{"compound": "L-SbOF", "method": "DFT (r2SCAN)", "density ρ [g/cc]": 5.14}